formula, symmetry, system, functional, remark, result, lab value
NbW, Cmme, "(010) surface, 6.8 Å film", DFT (PBEsol), -, E_vac − EF 4.8 eV, -
MgZnSe2, -, "(11-20) film, about 10 Å thick", HSE06@PBE, -, EA 3.3 eV, -
zirconium cobalt trihydride(010), "Cmcm, orthorhombic", 20.6 Å film, PET-OMat-S (machine-learned potential), -, specific surface energy 1.8 J/m2, -
AsGa₂In₃P₄, "Cm, monoclinic", "neutral As on the P site (As(P)) (site 3 of 4), 30-atom cell", DFT (PBEsol), -, average outward displacement of the defect's nearest neighbors 0.064 angstrom; max. displacement of host atoms 0.069 angstrom, -
In₃N₇Sc₄, "Cm, monoclinic", "neutral Sc on the In site (Sc(In)) (site 3 of 3), 42-atom cell, from the pure elements", DFT (PBE), doubtful: it includes the strain energy of another functional's geometry, defect formation energy -4.5 eV, -
PdAl2, Fm-3m, "(311) surface, 3.6 Å film", DFT (r2SCAN), doubtful, density of states within about 0.2 eV of the Fermi energy 0.655 states/eV per atom, -
RuNiSi4, P4/mmm, "(101) surface, 6.4 Å film", DFT (r2SCAN), -, density of states within about 0.2 eV of the Fermi energy 0.375 states/eV per atom, -
NiZr, -, "film, in (001) orientation,, about 8 Å thick", revPBE+SOC, -, density of states within about 0.2 eV of the Fermi energy 0.946 states/eV per atom, -
Al3Sn, I4/mmm, "(100) surface, 10.6 Å film", DFT (r2SCAN), -, density of states within about 0.2 eV of the Fermi energy 0.382 states/eV per atom, -
wurtzite CdTe, P63mc, "(11-20) surface, 9.2 Å film", PBEsol+D3, -, valence band maximum below the vacuum level 5.4 eV, CdTe (F-43m): ionisation energy = 5.9 eV (sum of gap and electron affinity)
Ba₂O₆TiZr, "Pmm2, orthorhombic", "In substitutional on Ti (In(Ti)), 1 in 4", DFT (r2SCAN), -, substitution energy E_sub 6.6 eV, -
InN₄Sc₂Y(100), "I4̄m2, tetragonal", 9.3 Å film, PET-MAD-S 1.6+D3(BJ) (machine-learned potential), -, specific surface energy 1.4 J/m2, -